formula, case, functional, remark, result
"bare Si(100), with buckled dimers (p(2×2))", "reaction MgCp2 → Mg(C5H5)* + C5H5* (dissociative adsorption), A = 1.18 nm² per surface cell", HSE06-D3(BJ)//r2SCAN+rVV10, not checked against measurements, "adsorption energy prior to reaction, negative for binding -1.27 eV; product energy referenced to the separated reactants -1.78 eV; best-site reaction energy, separated reactants to product (best of the sites found) -2.30 eV"
amorphous SiO2 with 4.1 Si-CH3 per nm², "etch step (*O)3Si(CH3) + HCl(g) → (*O)3SiCl + CH4(g) (HCl replacing CH3), at the Si that starts bonded to O at 1.62, O at 1.64, O at 1.67 and C at 1.85 Å, whose 1.85 Å bond breaks, 1.45 nm² cell", HSE06-D3(BJ)//r2SCAN+rVV10 with a ωB97M-V cluster correction, not checked against measurements; one patch of a glass that a learned potential made; one site of one small amorphous model, pre-reaction adsorption energy (negative = favorable) -0.31 eV